[r2SCAN+rVV10] Ta-terminated tungsten carbide-type TaN(10−12)/Tl(0001) interface: ideal work of separation (W_sep) = 2.10 J/m², work of adhesion (lesser of the work of separation and twice the metal surface energy) = 0.938 J/m², wetting angle = 0 degrees, interfacial spacing d = 2.21 angstrom
[r²SCAN] interface between AlSn and amorphous HfO2 (remark: a learned potential made the glass): Φm,vac (separated metal slab) = 4.16 eV, W_sep (unrelaxed) = 1.38 J/m²